{"compound": "amorphous HfO2 surface with an OH density of 6.7 nm⁻²", "system": "HfCl4 adsorbed on a full inhibitor layer of butyl(dimethylamino)dimethylsilane (bound by SiMe2(nBu)(NMe2) + H* → SiC6H15* + C2H7N; 2.5 per nm²), 1.19 nm² supercell", "method": "transition-state theory on rev-vdW-DF2//r2SCAN+rVV10", "remark": "not checked against measurements; one patch of a glass that a learned potential made; with estimated vibrations", "log10(k_des/s⁻¹) for molecular desorption at 150 °C": 12.3}
{"compound": "bare TiN(100) slab", "system": "reaction [C3H7O]* + MoCl5 → Cl* + [C3H7O]MoCl4 at a full inhibitor layer of isopropanol (bound by iPrOH → C3H7O* + ½ H2; 5.0 per nm²), 1.78 nm² supercell", "method": "optB88-vdW//r2SCAN+rVV10", "remark": "not checked against measurements; from a constrained structure, not a true saddle; the adsorbed precursor is ionized, so this holds only at about one per cell", "activation barrier from the adsorbed state [eV]": 2.99}
{"compound": "amorphous SiO2 with 4.1 OH per nm²", "system": "reaction O-H* + GaCl3 → O-GaCl2* + HCl at a full inhibitor layer of (dimethylamino)trimethylsilane (bound by SiMe3(NMe2) + H* → SiC3H9* + C2H7N; 2.8 per nm²), 1.45 nm² cell, gas at 10 Pa", "method": "transition-state theory on rev-vdW-DF2//r2SCAN+rVV10", "remark": "not checked against measurements; includes a rearrangement of the surface; one patch of a glass that a learned potential made; the slab has a lower form; with estimated vibrations", "Arrhenius activation energy at 250 °C, relative to the adsorbed state [eV]": 0.98, "log10(k/s⁻¹) from the adsorbed state at 250 °C": 3.7, "decadic logarithm of the reverse reaction rate constant, k in s⁻¹, at 250 °C": 11.4, "log10 of the reaction probability at 250 °C": -9.0}
{"compound": "pristine W(110)", "system": "tris(tert-butoxy)(hydroxy)silane adsorbed on a full inhibitor layer of (dimethylamino)trimethylsilane (bound by SiMe3(NMe2) → SiC5H14N* + ½ H2; 2.0 per nm²), 1.48 nm² supercell", "method": "transition-state theory on rev-vdW-DF2//r2SCAN+rVV10", "remark": "not checked against measurements; with estimated vibrations", "log10(k_des/s⁻¹) for molecular desorption at 150 °C": 11.7}